DFT results

HSE06 predicts that the La<sub>Hf</sub>-Va<sub>O</sub> complex in monoclinic HfO<sub>2</sub> (space group P2<sub>1</sub>/c) (charge 0, spin 1/2, on the O site with 3 Hf at a mean 2.08 Å, about C1 symmetry, nucleus: Hf with 6 O at 2.01 to 2.24 Å, 3.57 Å from the atom with the most spin) (remark: hardly checked against measurements for such a metal; the orbital term is left out, and may be large; the isotropic part lacks core polarization) has a principal ¹⁷⁷Hf hyperfine value (smallest in size) of 95.6 MHz, a principal ¹⁷⁷Hf hyperfine value (middle in size) of 98.8 MHz and a principal ¹⁷⁷Hf hyperfine value (largest in size) of 136 MHz.